| compound | space group | system | method | remark | result |
|---|---|---|---|---|---|
| MgO | Fm-3m | Cr on Mg's site, charge 0, spin 2, about D4h symmetry, nucleus: Mg with 6 O at 2.05 to 2.11 Å, 4.23 Å from the atom with the most spin, mean of 4 alike | r²SCAN on HSE06 geometries | - | C_Q(²⁵Mg) -3.17 MHz; Voronoi spin population of the atom 0.004 electrons |
| wurtzite AlN | P63mc | Mg on Al's site next to O on N's site, charge +1, spin 1/2, about Cs symmetry, nucleus: Mg with 3 N at 1.98 to 2.21 Å and 1 O at 2.02 Å, part of the defect, 2.21 Å from the atom with the most spin | PBEsol on HSE06 geometries | the sign means little, as η is near 1 | C_Q(²⁵Mg) -14.2 MHz |